Task: estimate the r2SCAN+rVV10 result for Pca2₁ ZrO2 with Y on 6.25% and Ta on 6.25% of the cation sites (stress-free, one Zr28Y2Ta2O64 SQS, homogeneous ferroelectric reversal, oxygen shifting across the cation planes via the Pbcm phase).
Answer: mean anion displacement between the two polarization states, relative to the cations 0.702 Å and effective charge of an anion over its travel -2.02 e

Q: What does r2SCAN+rVV10 give for polar o-ZrO2 with 6.25% of the cations replaced by Ce ((111) film, -2% biaxial strain, Zr30Ce2O64 SQS cell, homogeneous polarization switching with polar and spacer layers interchanged)?
A: The mean anion displacement between the two polarization states, relative to the cations is 0.574 Å and the effective charge of an anion over its travel is -1.97 e.

Q: What does r2SCAN+rVV10 give for polar orthorhombic (Pca21) Hf0.5Zr0.5O2 with Gd on 6.25% of the cation sites and compensating vacancies on 1.56% of the O sites ((001) film at -3% biaxial strain, one quasi-random Hf15Zr15Gd2O63 cell, uniform polarization reversal with oxygen crossing the cation planes, through Pbcm)?
A: The mean anion displacement between the two polarization states, relative to the cations is 0.687 Å and the effective charge of an anion over its travel is -1.94 e.

Task: estimate the r2SCAN+rVV10 result for polar o-HfO2 with 9.38% of the cations replaced by Ce (stress-free, one Hf29Ce3O64 SQS, homogeneous ferroelectric reversal, oxygen shifting across the cation planes via the Pbcm phase).
Answer: mean anion displacement between the two polarization states, relative to the cations 0.726 Å and effective charge of an anion over its travel -2.05 e